At the r²SCAN level, monoclinic palladium selenate (#15) shows a net magnetic moment of 0.0 μB/atom.
According to HSE, monoclinic Sr2FeSbO6 (#12) has a net magnetic moment of 0.0 μB/atom.